Computed values

Yb2IrGe2 in C2/m | r2SCAN | interband part of Im ε(ω) at a photon energy of 0.5 eV 46 | interband part of Im ε(ω) at a photon energy of 0.75 eV 35 | interband part of Im ε(ω) at a photon energy of 1 eV 28 | interband part of Im ε(ω) at a photon energy of 1.25 eV 21 | interband part of Im ε(ω) at a photon energy of 1.5 eV 18 | interband part of Im ε(ω) at a photon energy of 2 eV 15
ScMgPtAu in No. 216 | r2SCAN | interband part of Im ε(ω) at a photon energy of 0.5 eV 140 | interband part of Im ε(ω) at a photon energy of 0.75 eV 31 | interband part of Im ε(ω) at a photon energy of 1 eV 11 | interband part of Im ε(ω) at a photon energy of 1.25 eV 5.3 | interband part of Im ε(ω) at a photon energy of 1.5 eV 3.7 | interband part of Im ε(ω) at a photon energy of 2 eV 4.1
Sc2MnPd in No. 123 | r2SCAN | interband part of Im ε(ω) at a photon energy of 0.5 eV 30 | interband part of Im ε(ω) at a photon energy of 0.75 eV 17 | interband part of Im ε(ω) at a photon energy of 1 eV 19 | interband part of Im ε(ω) at a photon energy of 1.25 eV 18 | interband part of Im ε(ω) at a photon energy of 1.5 eV 17 | interband part of Im ε(ω) at a photon energy of 2 eV 8.6
SrNi4In6 in No. 121 | r2SCAN | interband part of Im ε(ω) at a photon energy of 0.5 eV 25 | interband part of Im ε(ω) at a photon energy of 0.75 eV 24 | interband part of Im ε(ω) at a photon energy of 1 eV 29 | interband part of Im ε(ω) at a photon energy of 1.25 eV 37 | interband part of Im ε(ω) at a photon energy of 1.5 eV 28 | interband part of Im ε(ω) at a photon energy of 2 eV 28
Mg3Pd12In in P4/mmm | r2SCAN | interband part of Im ε(ω) at a photon energy of 0.5 eV 108 | interband part of Im ε(ω) at a photon energy of 0.75 eV 54 | interband part of Im ε(ω) at a photon energy of 1 eV 25 | interband part of Im ε(ω) at a photon energy of 1.25 eV 17 | interband part of Im ε(ω) at a photon energy of 1.5 eV 18 | interband part of Im ε(ω) at a photon energy of 2 eV 18
Sr3Ag7Ga2 in No. 166 | r2SCAN | interband part of Im ε(ω) at a photon energy of 3 eV 3.6 | interband part of Im ε(ω) at a photon energy of 5 eV 4.2
NiAuIn2 in No. 164 | r2SCAN | interband part of Im ε(ω) at a photon energy of 0.5 eV 36 | interband part of Im ε(ω) at a photon energy of 0.75 eV 38 | interband part of Im ε(ω) at a photon energy of 1 eV 31 | interband part of Im ε(ω) at a photon energy of 1.25 eV 20 | interband part of Im ε(ω) at a photon energy of 1.5 eV 16 | interband part of Im ε(ω) at a photon energy of 2 eV 16
Zr5CoPt2 in Pbam | r2SCAN | interband part of Im ε(ω) at a photon energy of 0.5 eV 106 | interband part of Im ε(ω) at a photon energy of 0.75 eV 65 | interband part of Im ε(ω) at a photon energy of 1 eV 46 | interband part of Im ε(ω) at a photon energy of 1.25 eV 36 | interband part of Im ε(ω) at a photon energy of 1.5 eV 27 | interband part of Im ε(ω) at a photon energy of 2 eV 20
La2Pd3Zn4Sn in No. 115 | r2SCAN | interband part of Im ε(ω) at a photon energy of 3 eV 9.4 | interband part of Im ε(ω) at a photon energy of 5 eV 5.8
LaVNiP2 in No. 119 | r2SCAN | interband part of Im ε(ω) at a photon energy of 0.5 eV 26 | interband part of Im ε(ω) at a photon energy of 0.75 eV 21 | interband part of Im ε(ω) at a photon energy of 1 eV 24 | interband part of Im ε(ω) at a photon energy of 1.25 eV 23 | interband part of Im ε(ω) at a photon energy of 1.5 eV 21 | interband part of Im ε(ω) at a photon energy of 2 eV 17
SrPt2Zn9 in No. 141 | r2SCAN | interband part of Im ε(ω) at a photon energy of 0.5 eV 127 | interband part of Im ε(ω) at a photon energy of 0.75 eV 79 | interband part of Im ε(ω) at a photon energy of 1 eV 50 | interband part of Im ε(ω) at a photon energy of 1.25 eV 27 | interband part of Im ε(ω) at a photon energy of 1.5 eV 25 | interband part of Im ε(ω) at a photon energy of 2 eV 19
In4Sb3P in No. 25 | r2SCAN+rVV10 | interband part of Im ε(ω) at a photon energy of 3 eV 11 | interband part of Im ε(ω) at a photon energy of 5 eV 10
La2Rh4GaP3 in No. 115 | r2SCAN | interband part of Im ε(ω) at a photon energy of 3 eV 13 | interband part of Im ε(ω) at a photon energy of 5 eV 8.7
TiFeCuGa in No. 216 | r2SCAN | interband part of Im ε(ω) at a photon energy of 0.5 eV 54 | interband part of Im ε(ω) at a photon energy of 0.75 eV 34 | interband part of Im ε(ω) at a photon energy of 1 eV 28 | interband part of Im ε(ω) at a photon energy of 1.25 eV 23 | interband part of Im ε(ω) at a photon energy of 1.5 eV 19 | interband part of Im ε(ω) at a photon energy of 2 eV 15
Au5SiSb in No. 123 | r2SCAN | interband part of Im ε(ω) at a photon energy of 3 eV 13 | interband part of Im ε(ω) at a photon energy of 5 eV 5.3
Zr2AlSi in No. 59 | r2SCAN | interband part of Im ε(ω) at a photon energy of 0.5 eV 36 | interband part of Im ε(ω) at a photon energy of 0.75 eV 22 | interband part of Im ε(ω) at a photon energy of 1 eV 22 | interband part of Im ε(ω) at a photon energy of 1.25 eV 21 | interband part of Im ε(ω) at a photon energy of 1.5 eV 20 | interband part of Im ε(ω) at a photon energy of 2 eV 18
Sc4Mg3Al in No. 166 | r2SCAN | interband part of Im ε(ω) at a photon energy of 3 eV 7.8 | interband part of Im ε(ω) at a photon energy of 5 eV 8.0
Cu8Zn2Ga in No. 71 | r2SCAN | interband part of Im ε(ω) at a photon energy of 3 eV 7.3 | interband part of Im ε(ω) at a photon energy of 5 eV 6.0
Tm3Ir3Ga8 in No. 71 | r2SCAN | interband part of Im ε(ω) at a photon energy of 0.5 eV 59 | interband part of Im ε(ω) at a photon energy of 0.75 eV 32 | interband part of Im ε(ω) at a photon energy of 1 eV 34 | interband part of Im ε(ω) at a photon energy of 1.25 eV 26 | interband part of Im ε(ω) at a photon energy of 1.5 eV 19 | interband part of Im ε(ω) at a photon energy of 2 eV 19
LaY2Ir9 in No. 166 | r2SCAN | interband part of Im ε(ω) at a photon energy of 0.5 eV 115 | interband part of Im ε(ω) at a photon energy of 0.75 eV 62 | interband part of Im ε(ω) at a photon energy of 1 eV 54 | interband part of Im ε(ω) at a photon energy of 1.25 eV 50 | interband part of Im ε(ω) at a photon energy of 1.5 eV 47 | interband part of Im ε(ω) at a photon energy of 2 eV 31
Sc6ZnSb2 in No. 189 | r2SCAN | interband part of Im ε(ω) at a photon energy of 3 eV 10 | interband part of Im ε(ω) at a photon energy of 5 eV 7.0
La2PdPt3Sn4 in P-4m2 | r2SCAN | interband part of Im ε(ω) at a photon energy of 3 eV 9.3 | interband part of Im ε(ω) at a photon energy of 5 eV 7.4
TaNbW4Mo2 in No. 115 | r2SCAN | interband part of Im ε(ω) at a photon energy of 3 eV 23 | interband part of Im ε(ω) at a photon energy of 5 eV 24
YScMg in No. 63 | r2SCAN | interband part of Im ε(ω) at a photon energy of 0.5 eV 44 | interband part of Im ε(ω) at a photon energy of 0.75 eV 37 | interband part of Im ε(ω) at a photon energy of 1 eV 30 | interband part of Im ε(ω) at a photon energy of 1.25 eV 24 | interband part of Im ε(ω) at a photon energy of 1.5 eV 23 | interband part of Im ε(ω) at a photon energy of 2 eV 21
YRhSb in P-62m | r2SCAN | interband part of Im ε(ω) at a photon energy of 3 eV 17 | interband part of Im ε(ω) at a photon energy of 5 eV 10
Sr2YMg9 in R-3m | r2SCAN | interband part of Im ε(ω) at a photon energy of 3 eV 8.0 | interband part of Im ε(ω) at a photon energy of 5 eV 1.8
Sr3Cu2Zn4 in No. 187 | r2SCAN | interband part of Im ε(ω) at a photon energy of 3 eV 4.2 | interband part of Im ε(ω) at a photon energy of 5 eV 3.0
Ag6ZnSn in No. 2 | r2SCAN | interband part of Im ε(ω) at a photon energy of 3 eV 6.1 | interband part of Im ε(ω) at a photon energy of 5 eV 3.6
Sr3Ni2Sn4 in C2/m | r2SCAN | interband part of Im ε(ω) at a photon energy of 3 eV 11 | interband part of Im ε(ω) at a photon energy of 5 eV 6.0
Hf2Co3Ga in P63/mmc | r2SCAN | interband part of Im ε(ω) at a photon energy of 0.5 eV 90 | interband part of Im ε(ω) at a photon energy of 0.75 eV 64 | interband part of Im ε(ω) at a photon energy of 1 eV 44 | interband part of Im ε(ω) at a photon energy of 1.25 eV 37 | interband part of Im ε(ω) at a photon energy of 1.5 eV 37 | interband part of Im ε(ω) at a photon energy of 2 eV 23
InHfSe2 in No. 160 | r2SCAN+rVV10 | interband part of Im ε(ω) at a photon energy of 3 eV 8.6 | interband part of Im ε(ω) at a photon energy of 5 eV 8.4
Ru2ZrGa in No. 225 | r2SCAN | interband part of Im ε(ω) at a photon energy of 3 eV 16 | interband part of Im ε(ω) at a photon energy of 5 eV 13